First-principles data

formula, space group, system, method, remark, result
CuSi2P3, "Imm2, no. 44", -, PBEsol+D3(BJ), -, energy of formation -0.20 eV per atom
PNSe, "P3_2, no. 145", -, SevenNet-l3i5 (machine-learned potential), without LO-TO splitting, top optical phonon 1130 cm⁻¹
BaAuSn, "Imm2, no. 44", -, HSE06, -, calculated band gap 0.00 eV
CaZnSi2, "R-3m, no. 166", -, r2SCAN, doubtful, density of states within about 0.2 eV of the Fermi level 0.364 states/eV per atom
HfZrCo2As2, "P-4m2, no. 115", -, PBEsol, -, volume 15.9 Å³ per atom
RbLiMg3O4, "Cm, no. 8", -, PBEsol, -, bulk modulus 79 GPa
10H-ZnS, P63mc, "-2.4% biaxial strain in the (0001) plane, other dimensions held", PBEsol, -, "energy relative to the unstrained cell 13.78 meV/atom; mean in-plane stress, positive in tension -5.033 GPa"
AgCu3, "Pmmm, no. 47", -, r2SCAN, -, density 9.532 g/cm³; mean distance to the nearest neighbour 2.539 Å; lattice constant a 2.710 Å; lattice constant b 3.494 Å; lattice constant c 5.493 Å; mean distance from the Ag site to its 12 nearest neighbours 2.694 Å
InSnO2, "R-3m, no. 166", -, SOGGA, -, volume 15.6 Å³ per atom
CsAgSe, "P4/nmm, no. 129", -, PBEsol, -, hole mass (harmonic mean over directions) 0.607 m_e; shear modulus (Hill average) 11.27 GPa; Young's modulus (Hill average) 28.87 GPa; elastic constant C11 45.87 GPa; elastic constant C12 7.62 GPa
GaGeSb, "R-3m, no. 166", -, PBEsol, -, density of states within about 0.2 eV of the Fermi level 0.116 states/eV per atom; shear modulus (Hill average) 30.12 GPa; Young's modulus (Hill average) 76.34 GPa; elastic constant C11 94.35 GPa; elastic constant C12 35.22 GPa; elastic constant C13 29.42 GPa
HfPt3S8, "P-3m1, no. 164", +1.5% biaxial strain in the (0001) plane, rVV10, -, volume 20.3 Å³ per atom